hybrid DFT (HSE06) run on Al2 Ga2 P1 Sb3 in P1, No. 1 finished: mean atomic volume = 26.6 Å³ per atom
DFT (PBEsol) run on Fe4Al intermetallic in I4/m, No. 87 finished: mean atomic volume = 11.5 Å³ per atom
SCAN+rVV10 run on Pb3Hf2S7 (lead hafnium sulfide) in I4/mmm, No. 139 (remark: doubtful: the result may have an error that comes from the set-up or the analysis) finished: electron effective mass = 0.30 m_0
r²SCAN+D3(BJ) run on Nb2Mo3Se10 (niobium molybdenum selenide) in Cm, No. 8, at 2 GPa finished: a = 12.60 angstrom, b = 3.344 angstrom, c = 14.88 angstrom, ρ = 6.952 g/cm^3, average nearest-neighbour interatomic distance = 2.533 angstrom, minimum first-shell coordination distance d_min of Mo = 2.509 angstrom